crystal & space group & theory & partial DOS of Co 3d states at EF per eV and Co atom & partial DOS of Al 3p states at EF per eV and Al atom \\
\hline
hexagonal MgCo2Al9 & P6/mmm, #191 & r²SCAN & 0.44 & 0.16 \\